Simulation summary

Q: What does transition-state theory on optB88-vdW//r2SCAN+rVV10 give for the reaction N-H* + Ru(dmpd)2 → N-Ru(dmpd)* + Hdmpd (Ru(dmpd)2 = bis(2,4-dimethylpentadienyl)ruthenium) at a full inhibitor layer of acetylacetone (enol) (bound by Hacac + NH2* → C5H7O2* + NH3; 3.4 per nm²), less one molecule per cell, on a-Si3N4 with 4.3 NH2/nm² and 4.3 NH/nm² (supercell area 1.16 nm², p_gas = 10 Pa) (remark: not checked against measurements; a higher saddle may lie on the way; its edge-sharing tetrahedra may be unusually reactive; one patch of a glass that a learned potential made; the slab has a lower form; with estimated vibrations)?
A: The log₁₀ of the net reaction rate per surface site (s⁻¹) at 150 °C, side reactions ignored is -20.8, the log₁₀ of the net reaction rate per surface site (s⁻¹) at 250 °C, side reactions ignored is -17.1 and the log₁₀ of the net reaction rate per surface site (s⁻¹) at 350 °C, side reactions ignored is -14.5.

Q: What does transition-state theory on r2SCAN+rVV10 give for the reaction O-H* + Ru(EtCp)2 → O-Ru(EtCp)* + EtCpH (Ru(EtCp)2 = bis(ethylcyclopentadienyl)ruthenium) at a full inhibitor layer of methanesulfonic acid (bound by MeSO3H + OH* → CH3SO3* + H2O; 3.4 per nm²) on OH-terminated amorphous SiO2 (4.1 OH nm⁻²) (supercell area 1.45 nm², p_gas = 10 Pa) (remark: not checked against measurements; a spectator ligand has slipped on or left its metal; one patch of a glass that a learned potential made; the slab has a lower form; with estimated vibrations)?
A: The log₁₀ of the net reaction rate per surface site (s⁻¹) at 150 °C, side reactions ignored is -38.3, the log₁₀ of the net reaction rate per surface site (s⁻¹) at 250 °C, side reactions ignored is -31.6 and the log₁₀ of the net reaction rate per surface site (s⁻¹) at 350 °C, side reactions ignored is -27.1.